At the DFT (PBE) level, Sn3Ge3Si4 in #44 shows an energy of formation of 0.11 eV per atom.

At the DFT (PBEsol) level, RuCoGeSi in #31 shows an energy of formation of -0.41 eV per atom.

According to rev-vdW-DF2, Al3B3N5P in #38 has an energy of formation of -0.64 eV per atom.

According to r²SCAN+D3(BJ), CuGaAsCl in R3m (remark: doubtful: it includes the strain energy of another functional's geometry) has an energy of formation of -0.10 eV per atom.

At the DFT (PBEsol) level, Ta2NbMoC2 in P3m1 shows an energy of formation of -0.52 eV per atom.

According to SevenNet-0 (machine-learned potential), SrPbBiTaO6 in #38 (100% unlike-species pairs, Amm2 ordering) has an energy of formation of -2.09 eV per atom.

At the DFT (PBEsol) level, PbSrHf2O6 in P4/mmm shows an energy of formation of -2.95 eV per atom.

At the DFT (PBE) level, RuFe4B2P in #140 shows an energy of formation of -0.27 eV per atom.

According to DFT (r2SCAN), V3Sb7 in #229 has an energy of formation of 0.02 eV per atom.

According to MACE-MPA-0 (machine-learned potential), LiScZr2O6 in #12 has an energy of formation of -3.17 eV per atom.

According to DFT (LDA), beta-MnO2 in P42/mnm (remark: not the ground state; doubtful) has an energy of formation of -1.93 eV per atom. In experiments on MnO2 (P42/mnm), the formation enthalpy is -520 kJ/mol (pyrolusite, 298 K).

According to PBE+U, Tl2CoGe2O6 in #20 has an energy of formation of -1.68 eV per atom.

According to MACE-MPA-0 (machine-learned potential), KScZr2O6 in Pmm2 has an energy of formation of -3.14 eV per atom.

At the DFT (r2SCAN) level, cubic Laves phase Al2La in Fd-3m shows an energy of formation of -0.55 eV per atom. When it is measured, the formation enthalpy is -36 kcal/mol, or -0.52 eV/atom (298 K).

According to PET-OMat-S (machine-learned potential), Hf3ZrN2 in Amm2 has an energy of formation of -1.30 eV per atom.

According to DFT (PBEsol), Ga6PAs2Sb3 in P3m1 has an energy of formation of -0.18 eV per atom.